formula, case, theory, remark, ¹⁷⁷Hf Fermi contact hyperfine interaction [MHz], ¹⁷⁷Hf anisotropic hyperfine parameter b (A∥ = a + 2b) [MHz]
baddeleyite-type hafnium(IV) oxide, "complex formed by a nitrogen dopant on an oxygen site and an interstitial copper atom, charge -1, spin 1/2, on the O site with 4 Hf at a mean 2.20 Å, about C1 symmetry, nucleus: Hf with 7 O at 2.09 to 2.24 Å and 1 Cu at 2.72 Å, 2.72 Å from the atom with the most spin", PBEsol on HSE06 geometries, "hardly checked against measurements for such a metal; this charge is never the stable one; the orbital term is left out, and may be large; the isotropic part lacks core polarization", -0.80, 3.38